Q: What does r2SCAN+rVV10 give for C20H36N2O4 (P-1)?
A: The electron effective mass is 8.10 mₑ.

Q: What does r2SCAN+U give for Ba2Mn(AsO4)2 (P-1)?
A: The electron effective mass is 0.48 mₑ.

Q: What does DFT (r2SCAN) give for CaZnSnF6 (P312)?
A: The electron effective mass is 0.71 mₑ.

Q: What does DFT (r2SCAN) give for SrCaSn (#189)?
A: The electron effective mass is 0.10 mₑ.

Task: estimate the DFT (r2SCAN) result for PaO(AsO4) (C2/c).
Answer: electron effective mass 40.00 mₑ

Q: What does r2SCAN+rVV10 give for C20H30Cl2O2P2Pt (#2)?
A: The electron effective mass is 4.20 mₑ.

Task: estimate the r2SCAN+U+rVV10 result for CsTlWCl6 (#149).
Answer: electron effective mass 12.00 mₑ

Task: estimate the DFT (r2SCAN) result for LiTl2AlCl6 (Fm-3m).
Answer: electron effective mass 0.44 mₑ

Task: estimate the DFT (r2SCAN) result for Cs3SrAg2(SCN)7 (#121).
Answer: electron effective mass 2.10 mₑ

Q: What does DFT (r2SCAN) give for Ag4CdGe2S7 (#9)?
A: The electron effective mass is 0.19 mₑ.

Task: estimate the r2SCAN+rVV10 result for Tb4OsCl4 (#15).
Answer: electron effective mass 2.50 mₑ

Task: estimate the DFT (r2SCAN) result for Y(SeO4)Cl (#12).
Answer: electron effective mass 1.50 mₑ

Q: What does r2SCAN+rVV10 give for RbPbSmBr6 (#163)?
A: The electron effective mass is 10.00 mₑ.

Q: What does r2SCAN+rVV10 give for C15H16BrNO4 (#4)?
A: The electron effective mass is 3.20 mₑ.

Task: estimate the DFT (r2SCAN) result for Ba3Zn2(BO3)3F (#62).
Answer: electron effective mass 0.53 mₑ

Q: What does DFT (r2SCAN) give for Dy3CuGeSe7 (#173)?
A: The electron effective mass is 0.51 mₑ.

Task: estimate the r2SCAN+rVV10 result for C2H2BF3IN (#14).
Answer: electron effective mass 6.20 mₑ

Task: estimate the r2SCAN+rVV10 result for AgMg2InSe4 (#121).
Answer: electron effective mass 0.18 mₑ

Q: What does DFT (r2SCAN) give for YGeSbO5 (#61)?
A: The electron effective mass is 0.63 mₑ.

Task: estimate the r2SCAN+U+rVV10 result for CsMnRhCl6 (#149).
Answer: electron effective mass 10.00 mₑ

Task: estimate the r2SCAN+rVV10 result for Cs2CaCl4 (I4/mmm).
Answer: electron effective mass 0.45 mₑ

Q: What does DFT (r2SCAN) give for BaLu2F8 (#12)?
A: The electron effective mass is 0.68 mₑ.

Q: What does DFT (r2SCAN) give for Zr2CoIrAs2 (#6)?
A: The electron effective mass is 2.70 mₑ.

Q: What does DFT (r2SCAN) give for La2PuO6 (Immm)?
A: The electron effective mass is 2.30 mₑ.

Q: What does DFT (r2SCAN) give for BaLaReN4 (P21/m)?
A: The electron effective mass is 1.20 mₑ.

Q: What does r2SCAN+rVV10 give for LiCrP2S7 (#5)?
A: The electron effective mass is 5.50 mₑ.

Task: estimate the DFT (r2SCAN) result for LaCuF5 (#15).
Answer: electron effective mass 23.00 mₑ

Task: estimate the r2SCAN+rVV10 result for K3Ce3PaSe8 (R-3m).
Answer: electron effective mass 24.00 mₑ

Q: What does r2SCAN+rVV10 give for C12H18O2S (C2)?
A: The electron effective mass is 3.90 mₑ.

Q: What does DFT (r2SCAN) give for Sr2WO5 (C2/c)?
A: The electron effective mass is 1.00 mₑ.

Task: estimate the DFT (r2SCAN) result for CaGeSiO5 (C2/c).
Answer: electron effective mass 0.49 mₑ

Task: estimate the DFT (r2SCAN) result for Zn3TeO6 (C2/c).
Answer: electron effective mass 0.28 mₑ